First-principles data

tetragonal Cu15Al4 (space group P4/mmm, tetragonal), Zn-for-Al substitution (Zn_Al) (site 2 of 2), 12.5% Zn substitution
functional: LDA
DOS near EF (about ±0.4 eV): 0.306 states/eV per atom

rhombohedral VSiC2 (space group R3m, rhombohedral), Sc-for-vanadium substitution (Sc_V), 1-in-7 replacement
functional: PBEsol
DOS near EF (about ±0.4 eV): 0.409 states/eV per atom

hexagonal Cu3Sn (space group P6_3/mmc, hexagonal), Au-for-Cu substitution (Au_Cu), 1-in-18 replacement
functional: LDA
DOS near EF (about ±0.4 eV): 0.253 states/eV per atom

Ti3CN2 (space group P-3m1), neutral N interstitial, 24-atom cell
functional: PBE
DOS near EF (about ±0.4 eV): 0.334 states/eV per atom

MgGeNSb (space group P3m1), neutral Ge vacancy, 36-atom cell
functional: PBE
remark: doubtful
DOS near EF (about ±0.4 eV): 0.200 states/eV per atom

hexagonal TaNbC2 (space group P-6m2, hexagonal), Mo-for-Nb substitution (Mo_Nb), 1-in-9 replacement
functional: r2SCAN+SOC
DOS near EF (about ±0.4 eV): 0.659 states/eV per atom

fcc Cu
functional: SCAN
DOS near EF (about ±0.4 eV): 0.295 states/eV per atom

monoclinic Hf3Zr2N5 (space group C2/m, monoclinic)
functional: PBE
DOS near EF (about ±0.4 eV): 0.310 states/eV per atom

orthorhombic HfTi2VO8 (space group Cmm2, orthorhombic), Bi-for-Ti substitution (Bi_Ti) (site 2 of 2), 1-in-4 replacement
functional: PBEsol
DOS near EF (about ±0.4 eV): 0.189 states/eV per atom
spin polarization P close to the Fermi level: 66.82 %
total magnetic moment per cell: 1 μ_B
largest on-site spin moment: 0.422 μ_B

hexagonal TiOsP (space group P-62m, hexagonal)
functional: LAK
DOS near EF (about ±0.4 eV): 0.534 states/eV per atom

rhombohedral Si7C3Ge4 (space group R3m, rhombohedral), P-for-Ge substitution (P_Ge) (next to 4 Si), 25% P substitution
functional: LDA
DOS near EF (about ±0.4 eV): 0.194 states/eV per atom

trigonal GeSi3C3Sn (space group P3m1, trigonal)
functional: PBEsol
DOS near EF (about ±0.4 eV): 0.145 states/eV per atom

monoclinic Ge3Si2C (space group Cm, monoclinic), neutral Ge-on-Si antisite (Ge_Si) (next to 2 C), 36-site supercell
functional: MS2
DOS near EF (about ±0.4 eV): 0.077 states/eV per atom

PtIr2Au3 (space group P4mm)
functional: LDA
DOS near EF (about ±0.4 eV): 0.671 states/eV per atom

trigonal Ti2Pt3Se10 (space group P-3m1, trigonal), Al-for-Pt substitution (Al_Pt) (site 1 of 2), 16.7% Al substitution
functional: PBE+D3(BJ)
DOS near EF (about ±0.4 eV): 0.362 states/eV per atom

orthorhombic Zr2TaNbN4 (space group Pmm2, orthorhombic)
functional: vdW-DF-C09
DOS near EF (about ±0.4 eV): 0.346 states/eV per atom

tetragonal TaNiAl2 (space group I-4m2, tetragonal)
functional: PBE
DOS near EF (about ±0.4 eV): 0.766 states/eV per atom

Heusler MnNi2Sb (space group Fm-3m)
functional: LDA
DOS near EF (about ±0.4 eV): 0.594 states/eV per atom
spin polarization P close to the Fermi level: -12.99 %
largest on-site spin moment: 3.377 μ_B

trigonal TaMoS2Se2 (space group P3m1, trigonal)
functional: LDA
remark: doubtful
DOS near EF (about ±0.4 eV): 0.359 states/eV per atom

Ta2NbC3 (space group P-3m1)
functional: PBE
DOS near EF (about ±0.4 eV): 0.320 states/eV per atom

Nb3Cl8 (space group P-3m1), neutral Cl vacancy (site 4 of 4), 44-atom cell
functional: PBE
remark: doubtful
DOS near EF (about ±0.4 eV): 0.301 states/eV per atom

delta-HfN
functional: LDA
remark: doubtful
DOS near EF (about ±0.4 eV): 0.283 states/eV per atom

orthorhombic TiTaSi4 (space group F222, orthorhombic), Ge-for-Si substitution (Ge_Si) (14-fold site), 1-in-24 replacement
functional: optB86b-vdW
DOS near EF (about ±0.4 eV): 0.284 states/eV per atom

monoclinic ZrMoPt4Si6 (space group Pm, monoclinic), neutral Pt vacancy (V_Pt) (site 1 of 4), 24-site supercell
functional: PBEsol
DOS near EF (about ±0.4 eV): 0.315 states/eV per atom